Calculations on the splitting of surface-bound CHCCHCHC into surface-bound CHCCH and CHC on the nitrogen-terminated (10-11) face of the epsilon phase of TaN with harmonic transition-state theory on optB88-vdW//rev-vdW-DF2 (remark: the same calculation in rev-vdW-DF2 missed its lab check on barriers; the barrier may be far too high, as the path may not begin at the reactant's lowest pose) yield a log10 of the forward rate constant in s⁻¹ (200 °C) of 3.6, a log10 of the forward rate constant in s⁻¹ (300 °C) of 5.4, a log10 of the forward rate constant in s⁻¹ (400 °C) of 6.7 and a log10 of the backward rate constant in s⁻¹ (300 °C, per site at unit coverages) of 3.1.
Calculations on Be-doped GaAlAs2 (P-4m2, 1.4×10²¹ cm⁻³, 12.5% of Al sites substituted) (non-SOC calculation, ordered alloy host at its undoped r2SCAN lattice constants, periodic neutral impurity array) with LAK on r2SCAN geometries (remark: the same calculation in HSE06 missed its lab check) yield a theoretical change in the band gap (undoped host with as many holes in jellium) of 0.018 eV, a rise of the absorption edge (undoped host with as many holes in jellium) of 0.340 eV, an optical effective mass (undoped host with as many holes in jellium) of 0.529 m_e and a unscreened plasma energy (undoped host with as many holes in jellium) of 1.89 eV.